First-principles data

Crystal  System  Method  Shortest Ti-I distance (center to ligand) [Å]  Longest Ti-I distance (center to ligand) [Å]  Smallest I-Ti-I angle [degrees]  Largest I-Ti-I angle [degrees]
gaseous TiI3⁻  triplet, anion of: titanium triiodide  ωB97X-D3(BJ)  2.669  2.682  113  124